DFT results

When the (001) surface plane of tetragonal Ta4NbC4 (No. 87) (d_slab = 4.4 Å) is calculated with r2SCAN+SOC, the density of states within about 0.2 eV of the Fermi energy is 0.500 states/eV per atom.

When the (110) surface plane of tetragonal SrMg2Y (No. 123) (d_slab = 8.4 Å) is calculated with DFT-LDA, the density of states within about 0.2 eV of the Fermi energy is 1.502 states/eV per atom.